Computed values

Q: What does r2SCAN meta-GGA give for CeCo2Al6 (space group P4/mmm)?
A: The enthalpy of formation is -0.43 eV atom⁻¹.

Q: What does GGA-PBE give for LaNiP (space group P63/mmc)?
A: The total magnetic moment per atom is 0.00 μ_B/atom.

Task: estimate the r2SCAN meta-GGA result for CaO4Rh2 (space group Pnma).
Answer: total magnetic moment per atom 0.00 μ_B/atom

Q: What does HSE06 hybrid DFT give for H4Rb3Rh (space group I4/mmm)?
A: The computed bandgap is 1.92 eV.